* AgPtCu2 (P2/c), +2% biaxial strain in the (001) plane: EAM (force field) mean atomic volume 14 Å³ per atom
* Ru7Co (Fm-3m), -0.8% biaxial strain in the (001) plane: LDA density of electronic states g(E) within roughly 0.2 eV on either side of the Fermi level 1.012 states/eV per atom, ΔE vs. the undeformed cell 3.162 meV atom⁻¹, average in-plane stress (tensile positive) -4.809 GPa